First-principles data

crystal	space group	system	method	result
NaSbV4O12	P-1, No. 2	biaxially strained by +2% in the (001) plane	HSE06	calculated smallest direct gap 2.539 eV
C4H2N10O7	Pc, No. 7	-	DD-PBE0	calculated smallest direct gap 4.503 eV
HfGeO4	Cmmm, No. 65	under biaxial strain of -3.6% in the (100) plane, other dimensions fixed	WC	calculated smallest direct gap 1.622 eV
CsNa2As	Fm-3m	-	PBEsol	calculated smallest direct gap 0.577 eV
AlCd2LiTe4	I-42m, No. 121	-	HSE06	calculated smallest direct gap 2.385 eV; orientationally averaged effective hole mass (harmonic average) 0.348 m₀
NbPbCaNaO6	F-43m, No. 216	-	DD-RSH-CAM	calculated smallest direct gap 4.686 eV
MoMg2O5	Cmcm, No. 63	-	HSE06	calculated smallest direct gap 3.459 eV; median of the energy distribution of optical transitions 6.689 eV
Zr2LaNaO6	R3, No. 146	-2.25% uniaxial strain parallel to [1-100]	r2SCAN	calculated smallest direct gap 4.552 eV